Simulation summary

GaIn$_2$PSb$_2$ (Imm2) | GGA-PBE | volume 31 Å³/atom
SnSi$_3$Ge$_4$ (I-42m) | r²SCAN | volume 23 Å³/atom
NiPtFeMn (Pmmm), (010) plane strained biaxially by +1.5% | GGA-PBEsol (remark: not the ground state) | volume 12 Å³/atom
Sb$_4$Se$_3$Te$_3$ (C2/m), at 1.5 GPa | PBE+D3(BJ) | volume 28 Å³/atom
Zr$_5$Hf$_2$N$_7$ (C2/m), 33% unlike-species pairs, C2/m ordering | r²SCAN | volume 12 Å³/atom
Co2Ni3Si10 (R-3m), +1% uniaxial strain along [0001] | PET-OMat-S (machine-learned potential) | volume 13 Å³/atom
InZnScO$_4$ (R3m), uniaxial strain ∥ [11-20]: -2.4% | r2SCAN+rVV10 | volume 12 Å³/atom
PtCo$_2$RuSi$_8$ (R3m) | PET-OMat-S (machine-learned potential) | volume 14 Å³/atom
Fe$_4$BaSb$_{12}$ (Im-3) | SevenNet-0 (machine-learned potential) | volume 23 Å³/atom
SnHfSr$_2$O$_6$ (P4/mmm) | GGA-PBE | volume 14 Å³/atom
Sn8C7Ge (P3m1) | DFT-LDA | volume 17 Å³/atom
Sr$_3$RbAsSe$_2$ (P4/mmm), (001) plane strained biaxially by -2% | AM05 | volume 35 Å³/atom